In2TaF8 (P-1) / r²SCAN+rVV10 / Drude plasma frequency 1.95 eV / root-mean-square Fermi velocity 3.86 ×10⁵ m/s / ρ0λ product 52.2 ×10⁻¹⁶ Ω m² / min. plasma freq. 0.57 eV / largest principal plasma frequency 2.46 eV / product of resistivity and electron mean free path along the most favourable axis 33.4 ×10⁻¹⁶ Ω m²
LaScNi2Si2 (P-3m1) / r²SCAN / reflectance (λ = 450 nm) 44 % / reflectance (λ = 550 nm) 42 % / reflectance (λ = 633 nm) 44 % / reflectance (λ = 650 nm) 46 %
Cs2PuO3 (Cmc2_1) / r²SCAN / density of states effective mass for electrons 23 m_0 / effective density of states at the conduction band edge at room temperature 2.7e+21 cm⁻³ / CB1–CB2 separation within the CBM spin channel 0.19 eV / energy separation to the opposite-spin conduction band minimum 0.00 eV / hole mass 4.8 m_0 / valence-band density-of-states effective mass 11 m_0
Y2Ni7Al12 (P-6) / r²SCAN / reflectance (λ = 450 nm) 48 % / reflectance (λ = 550 nm) 50 % / reflectance (λ = 633 nm) 51 % / reflectance (λ = 650 nm) 52 %
BaPd2Si2 (C2/m) / r²SCAN / Fermi-level DOS projected onto Ba 5d orbitals (per eV per Ba atom) 0.30 / Fermi-level DOS projected onto Pd 4d orbitals (per eV per Pd atom) 0.18 / Fermi-level DOS projected onto Si 3p orbitals (per eV per Si atom) 0.36
SeI2Cl6 (C2/c) / r²SCAN+rVV10 / E_above_hull 63 meV atom⁻¹ / cohesive energy 1.84 eV per atom / density 3.18 g cm⁻³ / E_form (SOC) -0.344 eV per atom
KInTe2 (I4/mcm) / r²SCAN+rVV10 / bulk modulus B0 22 GPa
C16H16CuN2O5 (P-1) / r²SCAN+rVV10 / nitrogen 2p occupation number per atom 3.5 / barycentre of the filled part of the N 2p band referenced to the valence band edge Ev -5.14 eV / hydrogen 1s occupation number per atom 0.6 / barycentre of the filled part of the H 1s band referenced to the valence band edge Ev -5.91 eV / copper 3d occupation number per atom 9.3 / barycentre of the filled part of the Cu 3d band referenced to the valence band edge Ev -1.96 eV
MgPdCuGa (F-43m) / r²SCAN / L* (CIELAB colour) 78 / CIELAB red-green coordinate a* 38 / color parameter b* 20 / C* 43
Sr2CoScO5 (P2_1) / r²SCAN / average spin moment ms per Co site including the moments it induces 3.8 Bohr magnetons
Sr2YPd4Ge3 (P-4m2) / r²SCAN (remark: metallic, and in good metals electrons carry most of the heat) / B/G 2.90 / speed of longitudinal sound waves 4.18 km s⁻¹ / shear-wave speed cs 2.03 km s⁻¹ / Debye velocity 2.28 km s⁻¹ / Debye temp. 246 K / κL,min 0.60 W m⁻¹ K⁻¹
PtAu8Zn2 (C2/m) / r²SCAN / platinum 5d occupation number per atom 9.3 / barycentre of the filled part of the Pt 5d band referenced to the Fermi energy -2.45 eV / gold 5d occupation number per atom 9.8 / barycentre of the filled part of the Au 5d band referenced to the Fermi energy -4.60 eV / zinc 3d occupation number per atom 10 / barycentre of the filled part of the Zn 3d band referenced to the Fermi energy -7.80 eV
CaNiIn (C2/m) / r²SCAN / elastic stiffness constant C46 11.2 GPa
SrMg9Zn2 (I4_1/amd) / r²SCAN / mean Bader atomic volume of strontium 23.6 Å3 / mean Bader atomic volume of magnesium 14.7 Å3 / mean Bader atomic volume of zinc 55.9 Å3
Sr2IrPd3As4 (P-4m2) / r²SCAN / arsenic 4p occupation number per atom 3.8 / barycentre of the filled part of the As 4p band referenced to the Fermi energy -3.93 eV
La2Au4GaSn3 (P-4m2) / r²SCAN / mean imaginary dielectric constant ε₂ due to interband transitions at wavelengths of 800 to 2500 nm 24
NaTlSnF6 (P312) / r²SCAN / principal EFG component Vzz at the Na site 0.57 ×10²¹ V/m² / electric field gradient asymmetry η at the sodium nucleus 0.00 / Na quadrupolar coupling constant CQ (absolute value) 1.43 MHz / highest zero-field quadrupole resonance frequency of the Na nuclei 0.715 MHz / principal EFG component Vzz at the Tl site -2.77 ×10²¹ V/m² / electric field gradient asymmetry η at the thallium nucleus 0.00
NiPd5Ga2 (Pbam) / r²SCAN / Ni–Pd nearest-neighbor distance 2.53 angstrom / Pd–Ga nearest-neighbor distance 2.57 angstrom
Sr4Fe2WMoO12 (P-1) / r²SCAN+U / density 6.23 g cm⁻³
NiAsP (Pmn21) / HSE / calculated Eg 0.00 eV
Na2CuAlF7 (Imma) / r²SCAN+U / average volume per atom 11.8 A^3/atom
Cs3TiF8 (Cmcm) / r²SCAN / heat of formation -3.14 eV per atom
Tl6SCl4 (P4/mnc) / r²SCAN+rVV10 / principal EFG component Vzz at the S site 1.15 ×10²¹ V/m² / electric field gradient asymmetry η at the sulfur nucleus 0.00 / S quadrupolar coupling constant CQ (absolute value) 1.93 MHz / highest zero-field quadrupole resonance frequency of the S nuclei 0.967 MHz / principal EFG component Vzz at the Cl site -0.98 ×10²¹ V/m² / electric field gradient asymmetry η at the chlorine nucleus 0.88
In4SnSe8 (R3m) / HSE / calculated min. direct gap 0.58 eV / calculated Eg^SOC 0.40 eV / calculated direct gap Eg,dir with spin-orbit coupling included 0.45 eV